Formula & Symmetry & System & Theory & Remark & Result \\
\hline
an isolated pair of neutral Ar and Tc atoms & - & lowest electronic state found, relative to the separate atoms & scalar-relativistic ωB97M-V & not checked against measurements & two-body interaction energy at 0.25 Å separation 8301.0 eV; two-body interaction energy at 0.3 Å separation 5493.3 eV; two-body interaction energy at 0.35 Å separation 3824.5 eV; two-body interaction energy at 0.4 Å separation 2659.8 eV; two-body interaction energy at 0.45 Å separation 1901.2 eV; two-body interaction energy at 0.5 Å separation 1401.3 eV \\
subsurface interstitial H under the Si-terminated tetragonal MoSi2(112) surface & - & 1.2 H atoms/nm², most stable site 2.15 to 4.3 Å deep & rev-vdW-DF2 & - & perpendicular height of hydrogen measured from the outermost atoms of the clean surface -3.52 angstrom; d_min(H–Si) 1.77 angstrom; d_min(H–Mo) 1.83 angstrom; Bader charge of the hydrogen atom -0.55 e \\
InGaZnO4 & P2/m & W on In's site next to a vacancy of Ga, Ga and Zn ordered in rows, charge +1, spin 1/2, on the In site with 6 O at a mean 2.19 Å, about C1 symmetry, nucleus: Zn with 4 O at 1.94 to 2.00 Å, 1.97 Å from the atom with the most spin & DFT-HSE06 & not fully relaxed & ⁶⁷Zn quadrupolar coupling constant CQ -10.9 MHz; asymmetry parameter η 0.85; Voronoi atomic spin population ρ 0.009 electrons; s-orbital spin population in the atom's PAW sphere -0.004 electrons; p contribution to the site's PAW-sphere spin magnetisation -0.006 electrons; atomic d spin population ρd (PAW sphere) 0.017 electrons \\
MoBr3 adsorbed on Mo(110) with an I precoverage of 5.3 nm⁻² & - & supercell area of 1.12 nm² & RPBE//rev-vdW-DF2 & the same calculation in rev-vdW-DF2 missed its lab check on clean surfaces; the layer rearranges into a higher form than its reference, and a lower one may exist & adsorption energy (negative values indicate binding) -1.63 eV \\